Computed values

HSE06 hybrid DFT gives a (100) slab of BaSrNb4O12 (SBN50) in P4/mmm (half a layer of O termination above BaNb2O2, from the bulk band edges) an ionization energy of 7.38 eV. r2SCAN meta-GGA gives the (11-20) surface of SiP2O7 in P63/m (ending in half a plane of O over half a plane of O and O, from the bulk band edges) an ionization energy of 10.83 eV.